bare C54-TiSi₂(001) slab, Hf(NO3)4 adsorbed, 1.57 nm² cell; transition-state theory on r²SCAN+rVV10 (remark: not checked against measurements; a lower, reacted state exists; a structure isn't fully relaxed; includes a rearrangement of the surface; the slab has a lower form); Arrhenius activation energy of molecular desorption (250 °C): 3.85 eV; log10 of the prefactor of molecular desorption in s⁻¹ (250 °C): 19.6; log10 of the rate constant of molecular desorption in s⁻¹ (150 °C): -26.2; log10 of the rate constant of molecular desorption in s⁻¹ (250 °C): -17.4; log10 of the rate constant of molecular desorption in s⁻¹ (350 °C): -11.5; log10 of the rate constant of molecular desorption in s⁻¹ (450 °C): -7.3